First-principles data

Formula  System  Method  Remark  Result
CF₃CHO adsorbed on Ir(111) already carrying 2.9 I adatoms per square nanometre  1.03 nm² cell  rev-vdW-DF2  -  shortest bond from adsorbate O to surface Ir 2.02 Å; shortest bond from adsorbate C to surface Ir 2.13 Å; O-C bond length within the adsorbate 1.39 Å; C-H bond length within the adsorbate 1.11 Å; C-C bond length within the adsorbate 1.53 Å; C-F bond length within the adsorbate 1.36 Å
CH3COOH* on bare IrO₂(110)  coverage 0.83 per nm², intact  rev-vdW-DF2  the thin slab distorts; at best metastable, as a reacted form is lower in r2SCAN+rVV10  shortest bond from adsorbate O to surface Ir 2.06 Å